formula  space group  system  method  remark  result
ordered AlP0.5As0.25Sb0.25(0 1 0)  Cm, no. 8  t_film = 8.1 Å  PBE+D3(BJ)  doubtful: it includes the strain energy of another functional's geometry  surface formation energy 0.9 J/m2
ordered Mg0.5Cd0.25Zn0.25O  P3m1, no. 156  -  MACE-MPA-0+D3(BJ) (machine-learned potential)  -  lowest ω_opt(Γ) (< 0 if imaginary) 52.09 cm^-1
Pd3CoSi8  Pmmm, no. 47  -  r²SCAN  -  electronic density of states near the Fermi level (within about 0.4 eV) 0.229 states/eV per atom
Ge7Si  R3  As substituting for Si, 1 in 4  GGA-PBEsol  -  a 9.777 angstrom; lattice parameter c 6.013 angstrom; mean distance between the dopant and its 4 nearest neighbours 2.524 angstrom; atomic volume change ΔΩ/Ω0 0.879 %
PtTiSe3Te  Pm, no. 6  nanosheet, 1L nanosheet  optB88-vdW  doubtful  E_vac − E_CBM 5.0 eV
Hf2CSn MAX phase  P6_3/mmc, no. 194  substitutional Sb on the Sn site, 1 out of 8  PET-MAD-S 1.6 (machine-learned potential)  -  substitution energy E_sub -0.2 eV
ordered W0.5Mo0.5Si2  C2/m, no. 12  neutral antisite Mo on the W sublattice, simulation box of 36 atoms  rev-vdW-DF2  -  electronic density of states near the Fermi level (within about 0.4 eV) 0.119 states/eV per atom
NiAs-type vanadium phosphide(10-10)  -  t_film = 13.6 Å  GGA-PBE  -  theoretical band gap 0.0 eV
ordered Sn0.5Si0.5O2(0 1 0)  P2_12_12, no. 18  t_film = 9.8 Å  PBE0@PBE  -  theoretical band gap 4.5 eV
GaLa6As  P4/mmm, no. 123  substitutional Si on the As site, 1 out of 4  optB88-vdW  -  electronic density of states near the Fermi level (within about 0.4 eV) 1.175 states/eV per atom
HgCdMgTe3  Imm2, no. 44  -  LDA  -  a 4.540 angstrom; b 4.541 angstrom; lattice parameter c 19.10 angstrom; crystal density 6.073 g/cm3; mean nearest-neighbour (NN) spacing 2.766 angstrom; average distance between Hg and its 4 nearest neighbours 2.786 angstrom
AlGa2As2Sb(0 1 0)  Cm, no. 8  t_film = 4.2 Å  PBEsol+D3  -  theoretical minimum vertical band gap 1.604 eV
calcium monosilicide  -  (100)-oriented film, thickness ≈ 11 Å, Ba substituted for the outermost Ca  GGA-PBEsol  -  mean nearest-neighbour (NN) spacing 2.734 angstrom; separation of the outermost nuclei along the surface normal 9.652 angstrom; first-neighbor distance from a substitutional site to the film's host atoms 3.128 angstrom
ordered Ta0.5Nb0.5P(0 1 0)  Imm2, no. 44  t_film = 6.7 Å  GGA-PBE  -  surface formation energy 2.6 J/m2
NiRuGe2(0 0 1)  P2_1, no. 4  t_film = 4.7 Å  GGA-PBE  -  E_vac − EF 4.5 eV
GeSi2N4(0 1 0)  P2_1/m, no. 11  t_film = 7.4 Å  GGA-PBE  -  VBM depth below vacuum 6.0 eV